Simulation summary

r2SCAN+rVV10 gives the band of the wag of PH2 bonded to Ge (one mode per cell) at the reacting site after the step PH3(g) → PH2* + H* (at the two atoms of one dimer (bare Ge and bare Ge)) on clean, 2×1-reconstructed (001) face of germanium (cell area 2.6 nm²) (remark: not checked against measurements; the product may have lower forms) an infrared intensity (per cell, field normal to the surface) of 1.1 km/mol.

HSE06-D3(BJ)//r2SCAN+rVV10 predicts that the etch step (*Si)(*SiH)2Si• + CF4(g) → (*Si)(*SiH)2SiF + CF3(g) (the dangling bond taking F from CF4) on (110)-oriented silicon in which every top surface atom carries one H atom (1.25 nm² surface cell) (remark: not checked against measurements) has an adsorption energy before reaction (negative if bound) of -0.12 eV, a reaction energy (from the separated reactants to the separated products) of -0.14 eV, a reaction energy (from the separated reactants to the adsorbed products, before desorption) of -0.27 eV and a desorption energy of the gaseous product of 0.13 eV.

HSE06 on r2SCAN geometries predicts that an In atom (bonded to 6 O at 2.10 to 2.28 Å) in amorphous In-Ga mixed oxide with a molar In-to-Ga ratio of 3:1 (quenched, defect-free, sample ID 5) (remark: such values missed their lab check, which had only other elements; a learned potential made the glass) has a quadrupole coupling C_Q of ¹¹⁵In of -203 MHz.

DD-PBE0 on HSE06 geometries gives manganese at the zirconium position in m-zirconia (charge +1, spin 2, about C1 symmetry, nucleus: O with 1 Mn at 1.87 Å and 2 Zr at 2.10 Å, 1.87 Å from the atom with the most spin) an isotropic ¹⁷O hyperfine coupling a of -0.30 MHz, an axial ¹⁷O hyperfine coupling b (A∥ = a + 2b) of 3.84 MHz, a quadrupole coupling eQVzz/h of ¹⁷O of -4.38 MHz and a net spin on the atom (in its Voronoi cell) of 0.005 electrons.

DD-RSH-CAM gives boron at the nitrogen position in orthorhombic tantalum(V) nitride (Wyckoff position 4c, coordinated by 4 Ta at an average distance of 2.14 Å) (remark: a charge may not be stable) a transition level above valence band (+5/+4) of 1.40 eV and a transition level below conduction band (+5/+4) of 0.91 eV.

rev-vdW-DF2 gives the band of the bend of OH bonded to Ga (one mode per cell) at the reacting site before the step O-Si(SiCl3)Cl2* + H2O → O-Si(SiCl3)Cl(OH)* + HCl (earlier: Si2Cl6 binds at O-H and loses Cl as HCl; SiCl3 = trichlorosilyl) on amorphous InGaZnO4 with 6.9 OH/nm² (cell area 1.2 nm²) (remark: such values missed their lab check in r2SCAN+rVV10; one small patch, and a learned potential made the glass) a harmonic wavenumber of 848 cm-1.

DFT-PBEsol gives the band of the symmetric Si-C stretch of CH3 bonded to Si (one mode per cell) at the reacting site after the step SiMe3(NMe2) → SiMe3* + NMe2* on adsorbate-free Cu(111) (cell area 0.9 nm²) (remark: such values missed their lab check in r2SCAN+rVV10; the product may have lower forms) a harmonic wavenumber of 601 cm-1.

DFT-HSE06 gives interstitial H near the interfaces of ZrO2 over SiO2 on Si(001) (d = 1.6 Å on the amorphous ZrO2 side of interface 3 (second SiO2/ZrO2 interface), 1-fold O-bonded in the +1 state, 2-fold Zr-bonded in the -1 state) (remark: one site in one model) a net spin moment (charge state +1) of 0.00 μB, a length of the H atom's shortest bond, to O (charge state +1) of 0.967 Å and an intrinsic atomic orbital (IAO) charge of the H atom (charge state +1) of 0.40 e.